Computed values

4H-silicon carbide in #186, carbon-site oxygen next to silicon-site scandium, 4H polytype, charge +1, on the C site with 4 Si at 1.88 to 1.90 Å and the Si site with 4 C at 1.88 to 1.89 Å, atom: Sc with 4 C at 2.09 to 2.93 Å and 1 O at 2.12 Å, part of the defect by HSE06 ΔSCF on r2SCAN geometries (remark: such values missed their lab check, which had only other elements) → Sc 2p BE shift referenced to the scandium-on-silicon defect with charge -1 1.59 eV
C-type scandium oxide, scandium-site zirconium next to scandium-site zirconium, charge 0, on the Sc site with 6 O at 2.08 to 2.16 Å, atom: Sc with 6 O at 2.08 to 2.32 Å, 3.4 Å from the defect by PBEsol ΔSCF on r2SCAN geometries (remark: such values missed their lab check, which had only other elements; less sure, as charge may have moved towards the hole) → Sc 2p XPS chemical shift vs. the equivalent site in the defect-free crystal -1.27 eV, Sc 2p BE shift referenced to the mean over Sc sites in the pristine host -1.29 eV